| Crystal | System | Functional | Remark | Result |
|---|---|---|---|---|
| SiN(C(CH3)(NCH3))(CH3) on Co(0001) | - | r2SCAN+rVV10//rev-vdW-DF2 | the same calculation in rev-vdW-DF2 missed its lab check | formation energy relative to CH4(g), NH3(g), SiH4(g) and H2(g) 3.06 eV |
| F_O defect in amorphous InGaZnO4 with a low mass density of 5.53 g cm⁻³ | at an O site originally bonded to Ga at 1.83 Å, Zn at 1.98 Å, In at 2.16 Å, Zn at 2.49 Å, Fermi level at the conduction band minimum, against ½F2 and ½O2 | DFT (r2SCAN) | a learned potential made the glass; not checked against measurements; one site in one model | charged-state formation energy (q = +1) -0.73 eV |
| CHC(O)CHCC(C)CC/Ru(10-11) adsorption system | - | RPBE//rev-vdW-DF2 | the same calculation in rev-vdW-DF2 missed its lab check | E_f [CH4(g)/H2O(g)/H2(g) reference] 12.36 eV |
| CH2CHCHN(CH2)CH2 on Si-terminated NiSi2(111) | - | rev-vdW-DF2 | this method missed its lab check | E_f [CH4(g)/NH3(g)/H2(g) reference] 4.94 eV |
| TiCpCl adsorbed on Si-terminated C54-TiSi2(111) precovered with 8.8 Si per nm² | 1.36 nm² cell | optB88-vdW//rev-vdW-DF2 | the same calculation in rev-vdW-DF2 missed its lab check on clean surfaces | formation energy taking Ti(s), CH4(g), HCl(g) and H2(g) as the reference states 2.02 eV; change in E_ads with respect to the pristine surface (positive = less strongly bound) -0.11 eV |
| NH2 adsorbed on O-precovered Mo(110) with 8.0 O atoms per nm² | 1.12 nm² cell | rev-vdW-DF2 | this method missed its lab check on clean surfaces | ΔE_form (ref. NH3(g) and H2(g)) -1.03 eV; change in E_ads with respect to the pristine surface (positive = less strongly bound) 0.21 eV |
| CCH2CHC/Rh(211) adsorption system | - | rev-vdW-DF2 | this method missed its lab check | ΔE_form (ref. CH4(g) and H2(g)) 3.46 eV |
| Ta(CH3) on Si-terminated TaSi2(10-12) | - | rev-vdW-DF2 | this method missed its lab check | formation energy (reference species: Ta(s), CH4(g), H2(g)) 0.50 eV |
| F interstitial in amorphous In-Ga-Zn-O (In:Ga:Zn = 2:2:1) | at a site where it rests at charge -1 as a fluoride ion, with F bonded to Zn at 2.05 Å, In at 2.25 Å, In at 2.30 Å, Fermi level at the conduction band minimum, against ½F2 | HSE06 (relaxed in HSE06) | a learned potential made the glass; not checked against measurements; one site in one model | charged-state formation energy (q = -1) -3.89 eV |
| cyclo[CCHCH(O)CHCH] adsorbed on Ir(211) | - | optB88-vdW//rev-vdW-DF2 | the same calculation in rev-vdW-DF2 missed its lab check | E_f [H2O(g)/CH4(g)/H2(g) reference] 5.07 eV |
| single Cl-for-O substitution in an amorphous oxide with cation composition In:Ga:Zn = 5:1:3 | at an O site originally bonded to Zn at 1.99 Å, In at 2.08 Å, Zn at 2.12 Å, In at 2.19 Å, Fermi level at the conduction band minimum, against ½Cl2 and ½O2 | hybrid DFT (HSE06) | a learned potential made the glass; not checked against measurements; one site in one model; may include the glass's own relaxation | charged-state formation energy (q = +1) 1.19 eV |
| SiHI on Si-terminated RhSi(011) in the MnP structure, indexed with b < a < c | - | RPBE//rev-vdW-DF2 | the same calculation in rev-vdW-DF2 missed its lab check | E_f [SiH4(g)/HI(g)/H2(g) reference] -1.32 eV |